Calculated properties

Task: estimate the HSE12s result for Ta substituting for Ti in TiNi4Cu3 (space group Fmmm) (1 in 4).
Answer: mean density of states in a window of roughly ±0.4 eV centred on EF 0.366 states/eV per atom